Calculated properties

When free carriers (electrons) in In2BiS4 [#74] is calculated with HSE06+SOC, the S (300 K, doping 1e+18 cm⁻³) is -5 uV/K, the S (300 K, doping 1e+19 cm⁻³) is -5 uV/K, the S (300 K, doping 1e+20 cm⁻³) is -5 uV/K and the S (300 K, doping 1e+21 cm⁻³) is -3 uV/K.

We ran r²SCAN+SOC on valence-band holes in GaTaO4 (gallium tantalate) [#109] and found that its S (300 K, doping 1e+18 cm⁻³) is 577 uV/K, its S (300 K, doping 1e+19 cm⁻³) is 379 uV/K, its S (300 K, doping 1e+20 cm⁻³) is 190 uV/K and its S (300 K, doping 1e+21 cm⁻³) is 56 uV/K.

When free carriers (electrons) in monoclinic dysprosium oxide [#12] is calculated with HSE, the S (300 K, doping 1e+18 cm⁻³) is -491 uV/K, the S (300 K, doping 1e+19 cm⁻³) is -296 uV/K, the S (300 K, doping 1e+20 cm⁻³) is -124 uV/K and the S (300 K, doping 1e+21 cm⁻³) is -40 uV/K.

We ran HSE06+SOC on free carriers (electrons) in sillenite Bi12GeO20 and found that its S (300 K, doping 1e+18 cm⁻³) is -539 uV/K, its S (300 K, doping 1e+19 cm⁻³) is -342 uV/K, its S (300 K, doping 1e+20 cm⁻³) is -158 uV/K and its S (300 K, doping 1e+21 cm⁻³) is -42 uV/K.

When free carriers (electrons) in orthorhombic lithium thiogallate is calculated with r²SCAN+SOC, the S (300 K, doping 1e+18 cm⁻³) is -389 uV/K, the S (300 K, doping 1e+19 cm⁻³) is -205 uV/K, the S (300 K, doping 1e+20 cm⁻³) is -126 uV/K and the S (300 K, doping 1e+21 cm⁻³) is -81 uV/K.

We ran HSE06+SOC on electrons in LaScGe2O7 [C2] and found that its S (300 K, doping 1e+18 cm⁻³) is -397 uV/K, its S (300 K, doping 1e+19 cm⁻³) is -207 uV/K and its S (300 K, doping 1e+20 cm⁻³) is -67 uV/K.

When holes in Cs2RbYF6 [Fm-3m] is calculated with r²SCAN+SOC, the S (300 K, doping 1e+18 cm⁻³) is 820 uV/K, the S (300 K, doping 1e+19 cm⁻³) is 622 uV/K, the S (300 K, doping 1e+20 cm⁻³) is 424 uV/K and the S (300 K, doping 1e+21 cm⁻³) is 231 uV/K.

When holes in La3ScO6 [R-3] is calculated with HSE06+SOC (remark: The holes are so heavy that they may hop rather than move in bands, which the calculation assumes), the S (300 K, doping 1e+18 cm⁻³) is 759 uV/K, the S (300 K, doping 1e+19 cm⁻³) is 560 uV/K, the S (300 K, doping 1e+20 cm⁻³) is 362 uV/K and the S (300 K, doping 1e+21 cm⁻³) is 169 uV/K.

We ran r²SCAN+SOC on valence-band holes in AlSc3O6 [#148] and found that its S (300 K, doping 1e+18 cm⁻³) is 735 uV/K, its S (300 K, doping 1e+19 cm⁻³) is 537 uV/K, its S (300 K, doping 1e+20 cm⁻³) is 340 uV/K and its S (300 K, doping 1e+21 cm⁻³) is 154 uV/K.

When electrons in Zn2Sn2Sb3P [C2] is calculated with r²SCAN+SOC (remark: The undoped crystal's own electrons and holes change the coefficient by 10 μV/K or more up to 10¹⁹ per cm³ at 600 K and up to 10¹⁹ at 900 K, and the second set's often at heavier doping and lower temperature too. Those values hang on the gap, and on giving electrons and holes the same relaxation time. r2SCAN usually makes a gap too narrow. HSE06 gives these bands a gap of 0.55 eV), the S (300 K, doping 1e+18 cm⁻³) is -317 uV/K, the S (300 K, doping 1e+19 cm⁻³) is -153 uV/K and the S (300 K, doping 1e+20 cm⁻³) is -58 uV/K.

When electrons in perovskite KZnF3 [Pm-3m] is calculated with r²SCAN+SOC, the S (300 K, doping 1e+18 cm⁻³) is -394 uV/K, the S (300 K, doping 1e+19 cm⁻³) is -204 uV/K and the S (300 K, doping 1e+20 cm⁻³) is -64 uV/K.

When electrons in Ca3Cu2Zn2P4 [P-3m1] is calculated with r²SCAN+SOC (remark: The undoped crystal's own electrons and holes change the coefficient by 10 μV/K or more up to 10¹⁹ per cm³ at 300 K, up to 10²⁰ at 600 K and up to 10²⁰ at 900 K, and the second set's often at heavier doping and lower temperature too. Those values, of which some even have their sign reversed, hang on the gap, and on giving electrons and holes the same relaxation time. r2SCAN usually makes a gap too narrow. HSE06 gives these bands a gap of 0.64 eV), the S (300 K, doping 1e+18 cm⁻³) is -79 uV/K, the S (300 K, doping 1e+19 cm⁻³) is -335 uV/K, the S (300 K, doping 1e+20 cm⁻³) is -167 uV/K and the S (300 K, doping 1e+21 cm⁻³) is -57 uV/K.